* cadmium arsenate (Cd3(AsO4)2) (P21/c, monoclinic): r2SCAN meta-GGA NN As–O separation 1.68 Å, NN Cd–O separation 2.12 Å
* Y3AlTe (C2/m): r2SCAN+rVV10 minimum Al–Al interatomic distance 2.67 Å, NN Y–Al separation 2.94 Å, NN Y–Te separation 3.07 Å
* Sr2Mg5Ga3 (P-4m2): r2SCAN meta-GGA NN Mg–Ga separation 2.73 Å, minimum Ga–Ga interatomic distance 2.74 Å, minimum Mg–Mg interatomic distance 3.04 Å, NN Sr–Ga separation 3.36 Å
* K2NaScAs2 (Ibam, orthorhombic): r2SCAN+rVV10 NN Sc–As separation 2.67 Å, NN Na–As separation 2.97 Å, NN K–As separation 3.35 Å